First-principles data

* AlSb in #216, Sb primary knock-on atom (PKA), PKA coordinated by 4 Al, 144-atom supercell, 0 K, recoil direction [0.32 -0.48 1], 26° from the direction to a bonded neighbor, impact parameter 1.2 Å with the Al atom 2.4 Å ahead: r2SCAN molecular dynamics (remark: not checked against measurements) TDE for any surviving defect 13.7 eV, Ed (Frenkel defect, not necessarily of the primary knock-on atom) 13.7 eV
* WSe2, Se primary knock-on atom (PKA), 2H polytype, bonded to 3 W, 168-atom cell at 0 K, r2SCAN+rVV10 lattice, recoil about 3° off [11-20] and 47° from a bonded neighbour, impact parameter 0.2 Å to the Se atom 3.3 Å ahead: r2SCAN molecular dynamics (remark: not checked against measurements) TDE for any surviving defect 28.4 eV, Ed (Frenkel defect, not necessarily of the primary knock-on atom) 28.4 eV
* BN, N primary knock-on atom (PKA), hexagonal BN structure, atom with 3 B neighbours, 192 atoms at 0 K, lattice from r2SCAN+rVV10, recoil direction [0.16 -1 0.84 0.47] (60° from a bond), passing 1.0 Å from the N atom 4.2 Å along the path: r2SCAN molecular dynamics (remark: not checked against measurements) TDE for any surviving defect 23.7 eV, Ed (Frenkel defect, not necessarily of the primary knock-on atom) 23.7 eV
* MoS2, Mo primary knock-on atom (PKA), 2H, PKA with 6 S neighbours, 150 atoms, T = 0 K, r2SCAN+rVV10 lattice, ≈3° from the reverse of one bond vector, 42° from the closest bond vector, θc = 47°, passing 1.3 Å from the S atom 3.8 Å ahead: r2SCAN molecular dynamics (remark: not checked against measurements) TDE for any surviving defect 26.0 eV, Ed (Frenkel defect, not necessarily of the primary knock-on atom) 26.0 eV